Calculated properties

According to r2SCAN+U+rVV10, KMn2InBr6 (space group C2/c) has a nearest neighbours (Mn–Br) of 2.46 Å, a nearest neighbours (In–Br) of 3.15 Å and a nearest neighbours (K–Br) of 3.27 Å.
At the r2SCAN+rVV10 level, CsSnH (space group P2₁/m) shows a nearest neighbours (Sn–H) of 1.80 Å and a nearest neighbours (Cs–H) of 2.95 Å.
At the r²SCAN level, Sr₄Al₆O₁₂Se (space group I4̄3m) shows a nearest neighbours (Al–O) of 1.75 Å, a nearest neighbours (Sr–O) of 2.48 Å and a nearest neighbours (Sr–Se) of 3.10 Å.
According to r2SCAN+U, SrCoF₄ (space group Ama2) has a nearest neighbours (Co–F) of 1.96 Å and a nearest neighbours (Sr–F) of 2.47 Å.
According to r2SCAN+rVV10, Ga₂Se₃ (space group P2₁/c) has a nearest neighbours (Ga–Se) of 2.34 Å.
According to r²SCAN, Ca2NiCuGa (space group Imm2) has a nearest neighbours (Ni–Ga) of 2.42 Å, a nearest neighbours (Cu–Ga) of 2.51 Å and a nearest neighbours (Ca–Cu) of 3.02 Å.
According to r²SCAN, LaMg₂Ag₂In₂ (space group R3̄m) has a nearest neighbours (Ag–In) of 2.82 Å, a nearest neighbours (Mg–Ag) of 2.83 Å and a nearest neighbours (La–In) of 3.35 Å.
At the r²SCAN level, SrZn2In2 (space group I4/mmm) shows a nearest neighbours (Zn–In) of 2.71 Å and a nearest neighbours (Sr–In) of 3.54 Å.
According to r²SCAN, Pb2HgO2BrCl (space group Cm) has a nearest neighbours (Hg–O) of 2.04 Å, a nearest neighbours (Pb–O) of 2.35 Å, a nearest neighbours (Hg–Cl) of 3.08 Å and a nearest neighbours (Hg–Br) of 3.16 Å.
According to r2SCAN+rVV10, Cs2MnTe3 (space group Cmcm) has a nearest neighbours (Mn–Te) of 2.62 Å and a nearest neighbours (Cs–Te) of 3.79 Å.
At the r2SCAN+U level, Cs2LiNpBr6 (space group Fm-3m) shows a nearest neighbours (Li–Br) of 2.75 Å, a nearest neighbours (Np–Br) of 2.88 Å and a nearest neighbours (Cs–Br) of 3.98 Å.
According to r2SCAN+rVV10, C₉H₅NO₃ (space group Pbcn) has a nearest neighbours (C–H) of 1.08 Å, a nearest neighbours (C–O) of 1.20 Å and a nearest neighbours (C–N) of 1.36 Å.